Calculations on a Ti–Mg defect pair (TiSi–MgSi) in 4H-silicon carbide (4H polytype, charge 0, spin 1, on the quasi-cubic site of Si and the quasi-cubic site of Si, about C1 symmetry, nucleus: Si with 4 C at 1.85 to 1.88 Å, 1.85 Å from the atom with the most spin) with DFT-HSE06 (remark: the ground state is unsure; the isotropic part lacks core polarization) yield a ²⁹Si isotropic hf coupling (Axx + Ayy + Azz)/3 of 15.1 MHz and an A_dip(²⁹Si) (A∥ = A_iso + 2A_dip) of 0.33 MHz.